compound, symmetry, system, functional, remark, result
single Ag adatom on clean Si(100)-p(2×2) with buckled dimers, -, -, r2SCAN+rVV10, this method missed its lab check on barriers; a lower route may have been missed, hopping diffusion barrier in the second easiest direction 0.707 eV
"bare cubic TaN(100), distorted", -, "adsorbed atomic H, coverage 0.65 per nm²", r2SCAN on r2SCAN+rVV10 geometries, "the thin slab distorts; the surface is metastable, as it has a lower form", work function with the adsorbate 3.45 eV
a-InGaO (In:Ga = 3:1), -, "O atom (bonded to 4 In; 3.46 Å from the defect) at an O vacancy (charge +2; the missing O was bonded to 2 In and 2 Ga; nearest metals Ga at 2.0 Å, Ga at 2.1 Å, In at 2.6 Å, In at 2.7 Å and In at 3.6 Å)", r2SCAN, "not checked against measurements; a learned potential made the glass; without the cell's charged background, about 0.2 eV higher per unit of positive charge; with the core hole its sign may differ", initial-state O 1s binding-energy shift (relative to its element's mean in the defect-free film) -0.21 eV; initial-state O 1s binding-energy shift (relative to the same atom without the defect) -0.04 eV
amorphous In-Ga-Zn oxide (In:Ga:Zn = 4:2:3), -, "O atom (neighbours Ga at 1.91 Å (which has 4 O), Zn at 2.03 Å (4 O), In at 2.11 Å (4 O), In at 2.22 Å (5 O); 2.43 Å from the defect) at an O vacancy (charge +2; the missing O was bonded to 2 In, 1 Ga and 1 Zn; nearest metals In at 2.0 Å, Zn at 2.3 Å, Ga at 2.3 Å, In at 2.7 Å and In at 3.4 Å)", r2SCAN with a full core hole, such values missed their lab check; a learned potential made the glass; the structure isn't a minimum in HSE06, shift of the onset of the O K-edge absorption (relative to the same atom without the defect) 0.41 eV; shift of the centroid of the O K-edge absorption (relative to the same atom without the defect) 0.12 eV
α-quartz SiO2(10-10) with 7.6 vicinal silanols per nm², -, "etch step (*O)SiF3 + HF(g) + H2O(g) → *OH + H2O(g) + SiF4(g) (HF breaking the last Si-O back bond, with H2O as the proton's relay; once the site has reacted with 2 HF), 1.31 nm² cell", HSE06-D3(BJ)//r2SCAN+rVV10 with a ωB97M-V cluster correction, r2SCAN+rVV10 missed its lab check on barriers; a higher saddle may lie on the way; a lower path may exist; the saddle covers only a later part of the step; the saddle covers only part of the step, reverse barrier (from the adsorbed products) 0.89 eV
"hydroxylated bixbyite In2O3(111), with 3.4 bridging OH per nm²", -, "reaction O-H* + SiH2Cl2 → O-SiH2Cl* + HCl (first ligand exchange), cell area 1.78 nm²", r2SCAN+rVV10, includes a rearrangement of the surface, zero-point correction to the adsorption energy before reaction 0.06 eV
hydrolytic cleavage of the silicon–nitrogen bond of the SiCN model compound SiF3-NHCH3 facilitated by aqueous H3PO4, -, "associative attack at 1 molar etchant, with 3 more water molecules included explicitly", ωB97M-V/SMD//B3LYP-D4, this method missed its lab check, "Gibbs energy of the fourth transition state relative to the separated reactants (Si-O breaks and H transfer, 25 °C) -17.3 kJ/mol; Gibbs energy of the fourth intermediate relative to the separated reactants (adduct, 25 °C) -51.2 kJ/mol; Gibbs energy of the fifth transition state relative to the separated reactants (Si-N breaks, 25 °C) -5.5 kJ/mol; Gibbs energy of the product complex relative to the separated reactants (25 °C) -71.8 kJ/mol"
As vacancy near the interface of Al2O3 on an As-terminated GaAs(001) surface, -, "6.5 Å into the GaAs from interface 1, the upper As-terminated (001) face of GaAs against Al2O3, at a site bonded to 4 Ga", HSE06, one site in one model; this method missed its lab check, isotropic Ga-69 hyperfine coupling of the atom with the most spin (charge state +2) 725.7 MHz
"Ni(CH2CHCH2)2 adsorbed on the CH3-precovered (6.4 nm⁻²), Al/Ni-terminated NiAl(110) surface", -, supercell area of 0.94 nm², rev-vdW-DF2, this method missed its lab check on clean surfaces, adsorption energy (negative if bound) -0.59 eV
hexagonal NbSi2 (niobium silicide), "P6222, hexagonal", "isolated [0001] nanowire with a diameter of 0.48 nm, made, longitudinal transport at 300 K, one 8-atom Nb3Si5 unit per period", PBEsol + non-self-consistent spin-orbit coupling on rescaled r2SCAN geometries, not checked against measurements; partly reconstructed from the ideal cut; very sensitive to the Fermi level, ballistic conductance 1.03 G₀; ballistic conductance per cross-sectional area 0.450 ×10¹⁵ S/m²; ratio to the bulk's ballistic conductance per area 1.28; ratio to the bulk's conductivity (at the same constant relaxation time) 0.788
wurtzite GaN, P63mc, "F on N's site next to Sc on Ga's site, in its lowest form at each charge", DD-r2SCAN, not checked against measurements, "relaxation volume (charge +2, Fermi level at the valence band top) 10.7 Å³; relaxation volume (charge +2, Fermi level at the conduction band bottom) 22.8 Å³; slope of the formation energy with tensile biaxial strain in the (001) plane (charge +2, Fermi level at the valence band top) -311 meV/%; slope of the formation energy with tensile strain under uniaxial stress along [100] (charge +2, Fermi level at the valence band top, minimum over orientations) -107 meV/%; slope of the formation energy with tensile strain under uniaxial stress along [100] (charge +2, Fermi level at the valence band top, maximum over orientations) -99 meV/%"
the gas-phase reaction Mo(CO)5 + SiH(OSiH3)3 → MoH(Si(OSiH3)3)(CO)5, -, second reactant: a molecular model of a hydride; surface modeled: silica, transition-state theory with Eckart tunneling on r2SCAN-D4//ωB97X-D3(BJ), "not checked against measurements; in ωB97M-V at 300 °C it's limited by collisions, so only an upper bound; a lower saddle may exist; part of the path wasn't followed, so the barrier may be higher; overstated, as the saddle lies below the reactants", "log10 of the rate constant in cm³ molecule⁻¹ s⁻¹ (100 °C, high-pressure limit) -9.7; log10 of the rate constant in cm³ molecule⁻¹ s⁻¹ (200 °C, high-pressure limit) -9.6; log10 of the rate constant in cm³ molecule⁻¹ s⁻¹ (300 °C, high-pressure limit) -9.8; log10 of the rate constant in cm³ molecule⁻¹ s⁻¹ (400 °C, high-pressure limit) -10.3"
zinc blende SiC, -, "substitutional Cr on the Si site, q = +1, 1 unpaired spin, defect density 1e20 cm⁻³, without phonon-carrier scattering", r2SCAN + T-matrix and Boltzmann transport, this method missed its lab check on dopants that give free carriers; the defect's scattering is probably a little low; leaves out scattering by the defect's spin or reorientation; may not be converged in the phonon mesh, reduction of the lattice thermal conductivity at 300 K 44 %; added thermal resistivity at 300 K 1.6 m K/kW
hydroxyl-covered monoclinic HfO2(001) with a bridging OH density of 7.6 × 10¹⁴ cm⁻², -, "Mg atom (in C5H5Mg; bonded to 5 C, and to 3 O of the surface) of the adsorbed product of the step O-H* + MgCp2 → O-Mg(C5H5)* + CpH, adsorbate coverage of 0.95 per nm²", r2SCAN+rVV10, the product may have lower forms, shortest bond length Mg-C 2.34 Å; longest bond length Mg-C 2.40 Å; shortest bond length Mg-O (to the surface) 2.00 Å; longest bond length Mg-O (to the surface) 2.03 Å; height above the adsorbate-free surface's top heavy atom 0.9 Å
gaseous NbH3, -, name: niobium trihydride, binary-encounter-Bethe (BEB) theory on G0W0 levels//ωB97X-D3(BJ), not checked against measurements; a structure keeps a stray imaginary mode, total electron-impact ionization cross section at 70 eV 7.76 Å²; total electron-impact ionization cross section at 100 eV 7.25 Å²; total electron-impact ionization cross section at 200 eV 5.48 Å²; total electron-impact ionization cross section at 500 eV 3.12 Å²; total electron-impact ionization cross section at 1000 eV 1.86 Å²
"short-circuited Ir/o-Hf0.5Zr0.5O2/Ir heterostructure (polar Pca2_1 phase, all layers (111)-oriented)", -, "6 cation planes thick, ordered alloy, fcc Ir strained to fit the film, abrupt single-domain model, polarization counted from cubic fluorite, polarized from bottom to top, with one O vacancy just under cation plane 3 from the bottom (by its place in the cubic fluorite), on a site that is threefold in the bulk, one per 45 Å², neutral cell", r2SCAN+rVV10, not checked against measurements, distance from the emptied site to the nearest Zr (after relaxation) 2.46 Å; distance from the emptied site to the nearest O (after relaxation) 2.07 Å; distance from the emptied site to the nearest Hf (after relaxation) 2.23 Å
the reaction H2O* → OH* + H* on Mo(321) precovered with 6.3 I per nm², -, 1.11 nm² cell, harmonic transition-state theory on rev-vdW-DF2, this method missed its lab check on clean surfaces' barriers; any barrier to entering the layer is left out, "log10 of the reaction probability per collision from the gas (300 °C, if the layer doesn't block it) -0.7"
anatase-type TiO2 with Ti-site co-doping by 1 Mg and 1 W per 16 formula units, -, "lowest-energy config. found, stress = 0, s.g. Pmm2, ideal-anatase axes a ≤ b", r2SCAN+rVV10, this method missed its lab check, soft-mode frequency along a 130 cm-1; soft-mode frequency along b 233 cm-1; soft-mode frequency along c 328 cm-1; soft-mode share of the ionic permittivity along a 0.13; soft-mode share of the ionic permittivity along b 0.11; soft-mode share of the ionic permittivity along c 0.66
transfer of one H atom from adsorbed Cp to the Cu(111) surface to leave adsorbed cyclo[CCHCHCHCH], -, -, optB88-vdW//rev-vdW-DF2, the same calculation in rev-vdW-DF2 missed its lab check, activation barrier from the adsorbed reactant 1.93 eV
gas-phase dissociative ionization e⁻ + Sb(SiMe3)Cl2 → SbCl2⁺ + SiMe3 + 2 e⁻, -, -, B2GP-PLYP-D3(BJ)//ωB97X-D3(BJ), not checked against measurements, thermochemical threshold energy at 0 K 10.87 eV
amorphous carbon-doped silicon oxide (SiCOH) with a methyl/Si molar ratio of one third (represented by Si30C10O55H30), -, "reaction Si-O + H2S → Si-SH + H-O of one molecule with one Si-O bond, single typical site: bond length 1.62 Å, Si under attack with 4 O neighbors, departing O with 2 Si neighbors and a bond angle of 136°", PBE0-D3(BJ) on r2SCAN+rVV10 geometries, the same calculation in r2SCAN+rVV10 missed its lab check on reaction energies; the glass is a bond-switching model, "reaction energy (from the free gas and the empty glass, negative if favourable) 1.21 eV"
gas-phase protolysis Pt(MeCp)(CH3)3 + CH3C(O)OH → Pt(CH3C(O)O)(MeCp)(CH3)2 + CH4, -, -, PBE0-D3(BJ)//ωB97X-D3(BJ), the same calculation in ωB97M-V missed its lab check on activation energies, "activation enthalpy at 298 K (from separated reactants, singlet path) 108.0 kJ/mol"
ZrB2(0001)/w-Al0.75Y0.25N(0001)/ZrB2(0001) junction in short circuit with B termination of both electrodes, -, "film thickness: 8 cation planes, alloy order: zigzag minority-cation chains, electrodes: AlB2-type ZrB2 strained to the film, interfaces: abrupt, single domain", TASK on r2SCAN+rVV10 geometries, the same calculation in r2SCAN+rVV10 missed its lab check; the electrode is strained by up to 5.6%; includes any change in the interface's bonding, change in the electron barrier on polarization switching (pointing away from the electrode minus toward it) -1.16 eV
cubic ZrC (zirconium carbide), "Fm-3m, cubic", "F bound to the Zr vacancy, 5 Zr and 2 C around the F atom, C of the host moved out of lattice position", PBEsol on rescaled r2SCAN geometries, "not checked against measurements; the lone vacancy reconstructs, with host C displaced off the lattice sites", "binding energy of interstitial F to the vacancy (positive if they attract, without zero-point energy) 4.27 eV; binding energy of interstitial F to the vacancy (positive if they attract, with zero-point energy from r2SCAN) 4.28 eV"